Computed values

| compound | symmetry | method | result | experiment |
|---|---|---|---|---|
| γ-Sn3N4 | - | r2SCANh | formation energy from the elements 0.10 eV atom⁻¹ | - |
| rhombohedral BiI3 | R-3, rhombohedral | r2SCAN0 | theoretical E_gap 4.03 eV | band gap 1.67 eV |